Calculated properties

WC predicts that In₅GaN₂As₄ (space group Cm) (remark: doubtful: it includes the strain energy of another functional's geometry) has a ΔE_f of 0.00 eV/atom.

MACE-MPA-0+D3(BJ) (machine-learned potential) gives GeH₃BCl₅NSi (space group P2₁/m) a ΔE_f of -0.87 eV/atom.

r²SCAN predicts that Pd₂BiTe (space group P6̄m2) has a ΔE_f of -0.36 eV/atom.

BLYP predicts that V₄GaB (space group P4/mcc) (remark: doubtful: it includes the strain energy of another functional's geometry) has a ΔE_f of -0.22 eV/atom.

r²SCAN predicts that Mg2Ni (space group I4/mcm) has a ΔE_f of -0.13 eV/atom. When Mg2Ni (hexagonal, P6222) is measured, the formation enthalpy is -0.179 eV/atom (298 K).

LDA gives BaPtN (space group P4₂/mmc) a ΔE_f of -1.02 eV/atom.

optB88-vdW predicts that Y₃ScGeBiSe₂ (space group Pm) has a ΔE_f of -1.44 eV/atom.

MACE-MPA-0 (machine-learned potential) predicts that Na₂FeSnSe₄ (space group I4̄) (remark: not the ground state) has a ΔE_f of -0.61 eV/atom.

MS2 gives Sn₃InN (space group Pm3̄m) (remark: doubtful: it includes the strain energy of another functional's geometry) a ΔE_f of 0.40 eV/atom.

r²SCAN gives Ag₄SnGeSe₂Te₄ (space group Cm) a ΔE_f of -0.16 eV/atom.

rVV10 gives Pb2GeBr6 (space group R-3m) a ΔE_f of -1.06 eV/atom.

SevenNet-l3i5 (machine-learned potential) predicts that MnCoB₂ (space group Pmc2₁) has a ΔE_f of -0.42 eV/atom.

optPBE-vdW predicts that Ag₂HgGeS₄ (space group I4̄2m) has a ΔE_f of -0.28 eV/atom.

LDA gives tribarium silicate (space group I4/mcm) (remark: doubtful: it includes the strain energy of another functional's geometry) a ΔE_f of -3.33 eV/atom.

PBEsol gives Nb5WV4 (space group P4/mmm) a ΔE_f of 0.04 eV/atom.

optB88-vdW gives TaNi6Si (space group P4/mmm) (remark: doubtful: it includes the strain energy of another functional's geometry) a ΔE_f of -0.36 eV/atom.

PBEsol gives Li3MoO3H3 (space group R3) a ΔE_f of -1.25 eV/atom.

PBEsol gives BiInSb₂Te₆ (space group Imm2) a ΔE_f of -0.09 eV/atom.

PET-MAD-S 1.6 (machine-learned potential) gives Al₅InN₆ (space group P2/m) a ΔE_f of -1.12 eV/atom.

PBEsol gives NbNi₇ (space group Fm3̄m) a ΔE_f of -0.10 eV/atom.

optB88-vdW predicts that TaTe2 (space group R-3m) has a ΔE_f of -0.29 eV/atom.

r²SCAN predicts that MgCu₂In₂S₅ (space group P1) has a ΔE_f of -0.81 eV/atom.

LDA predicts that Pb₃P₄ (space group P4̄3m) (remark: doubtful: this method may have relaxed the cell to another structure than the given one) has a ΔE_f of 0.30 eV/atom.

rMS-RPBEl predicts that LaNi₂C₄ (space group I4₁/amd) (remark: doubtful: it includes the strain energy of another functional's geometry) has a ΔE_f of 0.64 eV/atom.

SCAN+rVV10 gives MnOs6Al5 (space group Cmmm) (remark: doubtful: it includes the strain energy of another functional's geometry) a ΔE_f of -0.53 eV/atom.

r2SCAN+rVV10 gives Cd₃LaZr₂ (space group P4/mmm) (remark: doubtful: it includes the strain energy of another functional's geometry) a ΔE_f of -0.18 eV/atom.

HSE06 predicts that PtV₂Ge₄ (space group R3̄m) (remark: doubtful) has a ΔE_f of -0.30 eV/atom.

TPSS gives CrMnNi6 (space group P4/mmm) (remark: doubtful: it includes the strain energy of another functional's geometry) a ΔE_f of -0.06 eV/atom.

PET-OMat-S (machine-learned potential) gives HfMnRhIr (space group P4̄2m) a ΔE_f of -0.63 eV/atom.

PBEsol predicts that AgCu₂AsTe₄ (space group I4̄2m) has a ΔE_f of 0.01 eV/atom.

MACE-MPA-0 (machine-learned potential) predicts that half-Heusler MnPtSn (space group F4̄3m) has a ΔE_f of -0.38 eV/atom.

PET-OMat-S (machine-learned potential) gives PtCu (space group Pm3̄m) a ΔE_f of -0.10 eV/atom.